Simulation summary

r²SCAN+rVV10 predicts that the reaction AlMe* → Al* + Me* (further dissociation; following AlMe3 → AlMe2* + Me* and then AlMe2* → AlMe* + Me*; the grafted Al is bonded to three Cu of the surface) on uncovered Cu(111) surface (0.88 nm² cell) has a Bader charge of the reacting Cu atom at the transition state of 0.08 e, a Bader charge of the reacting Al atom at the transition state of 0.93 e and a Bader charge of the reacting C atom at the transition state of -0.34 e. r²SCAN-D4//ωB97X-D3(BJ) gives the gas-phase dissociative ionization e⁻ + TiCl2(NMe2) → TiCl2 + NMe2⁺ (rearranged) + 2 e⁻ (remark: not checked against measurements) a thermochemical threshold energy at 0 K of 9.49 eV.